Calculated properties

| formula | space group | system | method | remark | result |
|---|---|---|---|---|---|
| MnP-type NiSi(010) / 4 atomic planes of bcc Ta(110) / bcc W(110) junction | - | written from the bottom layer up, lattice-matched with 3:11:12 surface cells, strains up to 0.9%, close-packed rows misoriented by 7° at the lower interface and 29° at the upper | RPBE | the same calculation in r2SCAN missed its lab check; an idealized interface; a lower structure may exist | work of adhesion (between the lower NiSi and the Ta) 3.52 J/m²; W_ad of the Ta/upper W interface 4.38 J m⁻² |
| β-trisilicon tetranitride | - | P_Si–V_N center, charge -3, spin 1/2, on the N site with 3 Si at a mean 1.74 Å, about Cs symmetry, nucleus: Si with 4 N at 1.63 to 1.78 Å, 4.07 Å from the atom with the most spin | HSE06 hybrid DFT | its atoms moved far from the named sites | N↑ − N↓ in the atom's Voronoi cell 0.013 electrons; l = 0 projected spin population in the atom's PAW sphere 0.003 electrons; atomic p spin population ρ_p (PAW sphere) 0.004 electrons; atomic d spin population ρ_d (PAW sphere) 0.004 electrons |
| MgO | Fm-3m | Bi on Mg's site, charge +1, no free-carrier scattering, 1e20 defects/cm³ | HSE06 (partly with r2SCAN force constants) + T-matrix and Boltzmann transport | the same calculation in r2SCAN missed its lab check on dopants that give free carriers | average phonon-defect relaxation rate 1/τ at 2 THz, mass mismatch only 16 ns⁻¹; average phonon-defect relaxation rate 1/τ at 3 THz, mass mismatch only 710 ns⁻¹; average phonon-defect relaxation rate 1/τ at 4 THz, mass mismatch only 140 ns⁻¹; average phonon-defect relaxation rate 1/τ at 6 THz, mass mismatch only 44 ns⁻¹; average phonon-defect relaxation rate 1/τ at 8 THz, mass mismatch only 26 ns⁻¹; average phonon-defect relaxation rate 1/τ at 12 THz, mass mismatch only 22 ns⁻¹ |
| the gas-phase dissociative ionization e⁻ + P(CF3)2 → P(CF3)⁺ (rearranged) + CF3 + 2 e⁻ | - | - | PBE0-D3(BJ)//ωB97X-D3(BJ) | not checked against measurements | reaction threshold energy from thermochemistry at 0 K 10.85 eV |
| amorphous In-Ga-Zn-O (In:Ga:Zn = 4:2:3) | - | In atom (bonded to 5 O; 3.67 Å from the defect) at an O vacancy holding one H (charge -1; as H on metal; the missing O was bonded to 3 In and 1 Zn; nearest metals In at 1.9 Å, In at 2.2 Å, In at 2.2 Å, In at 2.4 Å and Zn at 2.9 Å) | r2SCAN meta-GGA | not checked against measurements; a learned potential made the glass; it may ionize in a larger cell; metals trap two of the electrons, and in HSE06 such forms are almost never as stable as charge +1; without the cell's charged background, about 0.2 eV higher per unit of positive charge; with the core hole its sign may differ | In 1s binding energy shift in the initial-state approximation, relative to the In mean in the pristine film -0.18 eV; initial-state ΔBE(In 1s) vs. the same atom without the defect -0.14 eV |
| free pair of neutral calcium and iron atoms | - | lowest electronic state found, unrestricted calculation | scalar-relativistic MP2 | less sure, as one determinant describes the pair poorly; unlike r2SCAN's | net number of unpaired electrons at 1.8 Å 4 |
| clean Si(001)-2×1 with its outermost two layers replaced by Ge | - | reaction Si2H6(g) → SiH3* + SiH3* (dissociative adsorption; the two halves go to neighbouring atoms of two dimers in one row) at whichever two nearby dimer atoms give the lowest path (bare Ge and bare Ge), 2.36 nm² slab cell | transition-state theory on RPBE//r2SCAN+rVV10 | r2SCAN+rVV10 missed its lab check on barriers | log10 of the rate in s⁻¹ per unoccupied site for gas-phase reactant at 1 Torr crossing the barrier at 400 °C -7.7; log10 of the rate in s⁻¹ per unoccupied site for gas-phase reactant at 1 Torr crossing the barrier at 600 °C -5.6; log10 of the rate in s⁻¹ per unoccupied site for gas-phase reactant at 1 Torr crossing the barrier at 800 °C -4.2; log10 of the rate in s⁻¹ per unoccupied site for gas-phase reactant at 1 Torr crossing the barrier at 1000 °C -3.2 |
| diffusion of subsurface N toward the Si-terminated NiSi2(111) surface | - | 2.0 N atoms/nm², from the lowest-energy site at a depth of 2.58–5.16 Å to the lowest-energy site within 2.58 Å below the surface | r2SCAN+rVV10 on rescaled rev-vdW-DF2 geometries | not checked against measurements; a whole plane shifted sideways, so it may depend on the slab's size; a lower minimum on the inner side makes the barrier from there higher | overall energy barrier without zero-point correction 0.48 eV |
| slab model of the orthorhombic Pca21 ZrO2 (110) surface (free-standing, 8 cation layers) | - | uncapped slab with 1×2 periodicity, polar axis ∥ c | one-shot HSE06 on r2SCAN+rVV10 orbitals and geometries | not checked against measurements; the k-mesh can miss a band edge | energy from the valence band maximum to the vacuum level (average of both surfaces) 6.58 eV; mean electron affinity of the two faces 1.40 eV; computed bandgap energy (counting any surface states) 5.2 eV |
| capture of a free electron by vapor-phase CoO(OH) with dissociation to CoO⁻ + OH | - | - | ωB97M-V//ωB97X-D3(BJ) | not checked against measurements; a ground state's spin is unsure | reaction threshold energy from thermochemistry at 0 K 2.29 eV |
| RuI3 adsorbed on Al-terminated RuAl(100) | - | - | detailed balance with unit sticking on optB88-vdW//rev-vdW-DF2 | the same calculation in rev-vdW-DF2 missed its lab check on binding energies; some starts fell apart, so it may be short-lived | log10(k_d/s⁻¹) for desorption at 200 °C -42.0; log10(k_d/s⁻¹) for desorption at 300 °C -31.5; log10(k_d/s⁻¹) for desorption at 400 °C -24.2 |
| amorphous In-Ga mixed oxide with a molar In-to-Ga ratio of 1:2 | - | In atom (bonded to 5 O at 2.07 to 2.25 Å), defect-free, melt-quenched sample 2 | HSE06 on r2SCAN geometries | such values missed their lab check, which had only other elements; a learned potential made the glass | nuclear quadrupole interaction constant C_Q(¹¹⁵In) -280 MHz |